PBEsol run on VW (Pm-3m) finished: V/N = 14 Å³/atom
PBEsol run on YCu (Pm-3m), (110) surface, 9.7 Å film finished: electron work function = 3.3 eV
PET-OMat-S (machine-learned potential) run on K2WBr5Cl (I4mm) finished: V/N = 33 Å³/atom
PBE+D3 run on BiSbSeTe2 (C2/m), nanosheet, thickness of 2 layers finished: valence band maximum below the vacuum level = 4.8 eV
LDA run on ordered Hf0.5Zr0.5S2 (P2/m), antimony atom occupying a hafnium lattice site (SbHf), site fraction 1/4 (remark: doubtful: it includes the strain energy of another functional's geometry) finished: ΔE_sub = 5.0 eV
PBEsol run on W3Mo2 (Fmmm), (010) surface, 8.9 Å film finished: electronic DOS in a window of about ±0.2 eV centered on the Fermi energy = 0.840 states/eV per atom
PBEsol run on Mg2PCl (R3m), tellurium atom occupying a chlorine lattice site (TeCl), 1 in every 7, with +1.2% equibiaxial strain parallel to (0001) in the ordered crystal's frame (remark: doubtful: it includes the strain energy of another functional's geometry) finished: ΔE_sub = 1.6 eV
PBE+D3(BJ) run on WMo2S3Se3 (Cm) finished: theoretical band gap = 0.8 eV